First-principles data

compound  space group  theory  remark  formation energy referenced to the P63/m phases of YH3O3 and InH3O3 [meV atom⁻¹]
YInH6O6  P-6, hexagonal  SevenNet-l3i5+D3(BJ) (machine-learned potential)  doubtful: the cell and its end members may not have kept one structure  22.95